Computed values

BaSn in I41/amd
functional: r²SCAN
minimum Sn–Sn interatomic distance: 3.07 Å
nearest-neighbour bond length d(Ba–Sn): 3.61 Å

monoclinic V2W3Mo2 in C2/m
functional: r²SCAN
nearest-neighbour bond length d(V–Mo): 2.66 Å
nearest-neighbour bond length d(W–Mo): 2.66 Å
nearest-neighbour bond length d(V–W): 2.68 Å

rhombohedral Li4SrSb2 in R-3m
functional: r²SCAN
nearest-neighbour bond length d(Li–Sb): 2.73 Å
nearest-neighbour bond length d(Li–Sr): 3.46 Å

rhombohedral La8Ir3PTe4 in R-3m
functional: r²SCAN+rVV10
nearest-neighbour bond length d(La–Ir): 2.92 Å
nearest-neighbour bond length d(La–P): 2.99 Å
nearest-neighbour bond length d(La–Te): 3.27 Å

triclinic Ni(NH2SO3)2·4H2O in P-1
functional: r²SCAN+U+rVV10
nearest-neighbour bond length d(H–O): 0.97 Å
nearest-neighbour bond length d(N–H): 1.03 Å
nearest-neighbour bond length d(S–O): 1.45 Å
nearest-neighbour bond length d(Ni–O): 2.05 Å

tetragonal Ta4W3Mn in P4/mmm
functional: r²SCAN
nearest-neighbour bond length d(Ta–Mn): 2.70 Å
nearest-neighbour bond length d(Ta–W): 2.77 Å

trigonal RbPbYCl6 in P-31c
functional: r²SCAN+rVV10
nearest-neighbour bond length d(Y–Cl): 2.64 Å
nearest-neighbour bond length d(Pb–Cl): 2.89 Å
nearest-neighbour bond length d(Rb–Cl): 3.24 Å

MnFe3Si4 in R3
functional: r²SCAN
nearest-neighbour bond length d(Fe–Si): 2.25 Å
nearest-neighbour bond length d(Mn–Si): 2.35 Å

tetragonal TiIr8 in I4/mmm
functional: r²SCAN
minimum Ir–Ir interatomic distance: 2.70 Å
nearest-neighbour bond length d(Ti–Ir): 2.70 Å

trigonal AgGaP2Se6 in P-31c
functional: r²SCAN+rVV10
nearest-neighbour bond length d(P–Se): 2.20 Å
nearest-neighbour bond length d(Ga–Se): 2.62 Å
nearest-neighbour bond length d(Ag–Se): 2.85 Å

monoclinic Pd2Au3In2 in C2/m
functional: r²SCAN
nearest-neighbour bond length d(Pd–In): 2.77 Å
minimum Au–Au interatomic distance: 2.84 Å
nearest-neighbour bond length d(Pd–Au): 2.86 Å

hexagonal YbHg3 in P6_3/mmc
functional: r²SCAN
minimum Hg–Hg interatomic distance: 3.15 Å
nearest-neighbour bond length d(Yb–Hg): 3.18 Å